r2SCAN+rVV10 predicts that amorphous Al₁₇.₆Ti₉.₅Ta₆Hf₂.₁O₆₄.₇ (remark: a learned potential made the glass) has a mass density (ρ) of 4.851 g/cm³, a modulus of elasticity of 131.739 GPa, a mean cationic coordination number ⟨CN⟩ of 5.149, a mean nearest-neighbour bond distance of 1.899 Å and an energy of formation of -3.225 eV/atom. r²SCAN gives amorphous Fe86P14 (remark: a learned potential made the glass; some cells are partly ordered) a mass density (ρ) of 7.26 g/cm³. r²SCAN predicts that amorphous tantalum-zirconium-nitrogen (61 at.% Ta, 26 at.% Zr and 13 at.% N) (remark: a learned potential made the glass; some cells are partly ordered) has a mass density (ρ) of 12.5 g/cm³. r²SCAN predicts that amorphous Fe69Ni21Zr10 (remark: a learned potential made the glass) has a mass density (ρ) of 7.78 g/cm³. r2SCAN+rVV10 gives amorphous Ca₂₂Si₂₂O₃₅.₈N₂₀.₁ (remark: a learned potential made the glass) a mass density (ρ) of 2.941 g/cm³, a modulus of elasticity of 95.885 GPa, a mean cationic coordination number ⟨CN⟩ of 5.004, a mean nearest-neighbour bond distance of 2.131 Å and an energy of formation of -2.511 eV/atom. r2SCAN+rVV10 gives amorphous Y₂₄.₈Sc₁₅.₂O₆₀ (remark: a learned potential made the glass) a mass density (ρ) of 4.679 g/cm³, a modulus of elasticity of 126.604 GPa, a mean cationic coordination number ⟨CN⟩ of 6.008, a mean nearest-neighbour bond distance of 2.223 Å and an energy of formation of -3.804 eV/atom. r²SCAN gives amorphous iron-hafnium-cobalt-boron (57 at.% Fe, 13 at.% Hf, 10 at.% Co and 20 at.% B) (remark: a learned potential made the glass) a mass density (ρ) of 9.03 g/cm³. r2SCAN+rVV10 predicts that amorphous Ge34As26Se31Te9 (remark: a learned potential made the glass) has a mass density (ρ) of 4.841 g/cm³, a modulus of elasticity of 28.286 GPa, a mean coordination number ⟨r⟩ of 2.930, a mean nearest-neighbour bond distance of 2.486 Å and an energy of formation of -0.029 eV/atom. r2SCAN+rVV10 predicts that an amorphous solid of 20.0% As, 80.0% Se by atoms (remark: a learned potential made the glass) has a mass density (ρ) of 4.28 g/cm³. r2SCAN+rVV10 gives amorphous Bi₁₉Ta₁₅O₆₆ (remark: a learned potential made the glass) a mass density (ρ) of 8.309 g/cm³, a modulus of elasticity of 69.576 GPa, a mean cationic coordination number ⟨CN⟩ of 5.672, a mean nearest-neighbour bond distance of 2.168 Å and an energy of formation of -2.251 eV/atom. r2SCAN+rVV10 gives amorphous Zn₃₃.₃Si₁₁.₁O₅₅.₆ (remark: a learned potential made the glass) a mass density (ρ) of 4.59 g/cm³. r2SCAN+rVV10 predicts that amorphous indium-germanium-antimony-selenium (10 at.% In, 21 at.% Ge, 29 at.% Sb and 40 at.% Se) (remark: a learned potential made the glass) has a mass density (ρ) of 5.44 g/cm³.